YCd2 [P4/mmm] / r²SCAN / magnetic moment: 0.05 μB/atom